Calculated properties

In3GaN2As2 (space group Amm2), Cd substituting for Ga, 1 in 4 / r2SCAN / electronic density of states near the Fermi level (within about 0.4 eV) 0.181 states/eV per atom
tetragonal TiNi₃Zn₂(1 1 0) surface (space group P4/mmm, tetragonal), 7.7 Å film / PBEsol / electron work function 4.39 eV
rhombohedral Mg₃Hf₂ (space group R3̄m, rhombohedral) / PBEsol / B_0 60 GPa
InAl5N4P2 (space group Cm), Fe substituting for Al (site 3 of 5), 1 in 15 / LDA / electronic density of states near the Fermi level (within about 0.4 eV) 0.147 states/eV per atom / spin polarisation in the vicinity of the Fermi level -56.62 % / net μ_spin per cell 3.99 μB / largest local spin magnetic moment μ_spin 3.195 μB
orthorhombic Ti₄ZnN₂ (space group Cmcm, orthorhombic), neutral oxygen in an interstitial position, 42-atom cell, from the pure elements / PBEsol / formation energy E_f -3.06 eV
monoclinic KAuCl₄ (potassium tetrachloroaurate) (space group P2₁/c, monoclinic), (0 0 1)-oriented surface, 18.1 Å film / r2SCAN / specific surface energy 0.13 J m-2
monoclinic TaW₂MoAs₆ (space group Cm, monoclinic), neutral tungsten-site vacancy (8-fold site), 30-atom cell, from the pure elements / PBEsol / formation energy E_f 2.17 eV
monoclinic Pb₂ZrTiO₆ (PZT 50/50) (space group Cm, monoclinic), neutral oxygen-site vacancy (next to 1 Pb, 1 Ti and 1 Zr), 40-atom cell, from the pure elements / PBEsol / formation energy E_f 4.97 eV
monoclinic La₈Al₂Ge (space group C2/m, monoclinic) / PBEsol / Debye characteristic temperature from elastic data 148.6 K
tetragonal TaMoN (space group P4/nmm, tetragonal), substitutional scandium impurity at the tantalum site, 1 in 8 / r²SCAN+SOC / substitution energy E_sub -1.74 eV
ZrSn2S6 (space group P-31m) / LDA (remark: doubtful: it includes the strain energy of another functional's geometry) / enthalpy of formation -0.80 eV per atom
tetragonal RuNbO₄ (space group P4̄2₁m, tetragonal) / PBEsol / enthalpy of formation -1.99 eV per atom
Hf3N4 (space group R-3m) / PBEsol / enthalpy of formation -1.67 eV per atom
rhombohedral Li₅HF₄ (space group R3̄m, rhombohedral), substitutional zinc impurity at the lithium site (site 2 of 3), 1 in 20 / r2SCAN / substitution energy E_sub 3.83 eV
WMoGe2, (11-20) film, about 10 Å thick, with C for the outermost Ge / PBEsol / nearest-neighbor distance averaged over all atoms 2.359 Å / out-of-plane distance between the outermost atoms 7.271 Å / nearest-neighbor distance between a substituted site and the rest of the film 2.107 Å
orthorhombic Cu₂HgSiS₂Se₂(1 1 0) surface (space group Fmm2, orthorhombic), 5.6 Å film / PBEsol / calculated min. direct gap 0.818 eV
tetragonal MgCoB (space group P4/nmm, tetragonal) / HSE12s / electronic density of states near the Fermi level (within about 0.4 eV) 0.177 states/eV per atom
HP2-silicon disulfide, substitutional tungsten impurity at the silicon site (site 1 of 3), 1 in 12 / r2SCAN / net μ_spin per cell 2 μB / largest local spin magnetic moment μ_spin 1.108 μB
MgPtTe (space group F-43m), Se substituting for Te, 1 in 8 / optB88-vdW / electronic density of states near the Fermi level (within about 0.4 eV) 0.181 states/eV per atom
SrCoSi (space group P4/nmm) / SevenNet-0 (machine-learned potential) (remark: doubtful: it relaxed to a cell whose proportions differ from the given one's by over 8%) / lowest optical-branch frequency at the BZ center (negative for an imaginary mode) 71.55 cm-1
2H-tungsten disulfide (space group P6₃/mmc, hexagonal), substitutional barium impurity at the tungsten site, 1 in 8 / r²SCAN+rVV10 (remark: doubtful: the moment doesn't fit the electron count, so bands are partly filled on this k-mesh) / net μ_spin per cell 3.187 μB / largest local spin magnetic moment μ_spin 0.395 μB
Pt5In (space group Cmmm), (010) surface, 17.9 Å film / r²SCAN+D3(BJ)+SOC / electronic density of states near the Fermi level (within about 0.2 eV) 0.893 states/eV per atom
trigonal La₃CoGa₃Ge₂ (space group P31m, trigonal), neutral germanium-site vacancy, 27-atom cell, from the pure elements / PBEsol / formation energy E_f 1.60 eV
orthorhombic B₂AlIn₅Sb₄As₄ (space group Imm2, orthorhombic) / PET-OMat-S (machine-learned potential) / B_0 53 GPa
cubic Fe₅Co₃ (space group Im3̄m, cubic) / LDA / net spin moment 2.23 Bohr magnetons per atom
tetragonal RbKTlFeO₄ (space group I4̄, tetragonal) / MACE-MPA-0+D3(BJ) (machine-learned potential) (remark: not the ground state) / E_mix (ref. K₂TlFeO₄ and Rb₂TlFeO₄, both I4̄) 6.968 meV/atom
tetragonal Sc₂Ag₃ (space group I4/mmm, tetragonal) / HSE06 / calculated VBM–CBM gap 0.00 eV
hexagonal ScNi₆Ge₄ (space group P6̄m2, hexagonal), substitutional tin impurity at the germanium site (9-fold site), 1 in 12 / PBEsol / electronic density of states near the Fermi level (within about 0.4 eV) 0.517 states/eV per atom
tetragonal CaPd₂Au₄ (space group I4/mmm, tetragonal), substitutional cadmium impurity at the palladium site, 1 in 8 / r²SCAN+SOC / electronic density of states near the Fermi level (within about 0.4 eV) 0.301 states/eV per atom
tetragonal Sr₂ScSbO₆ (space group I4/m, tetragonal), substitutional lutetium impurity at the strontium site, 1 in 8 / r2SCAN / lattice parameter along the a axis 5.650 Å / c-axis length 8.159 Å / ⟨d⟩ from the doped site to its 12 NNs 2.732 Å / per-atom volume change ΔV/V_0 -0.012 %
trigonal MgScCu₂Ga₂(112̄0) surface (space group P3̄m1, trigonal), 4.2 Å film / HSE06 / electron work function 4.20 eV
orthorhombic Ag₂C₂N₂TeS (space group Pmn2₁, orthorhombic) / TPSS (remark: doubtful: it includes the strain energy of another functional's geometry) / E_mix (ref. AgCNS and AgCNTe, both Pnnm) 12.54 meV/atom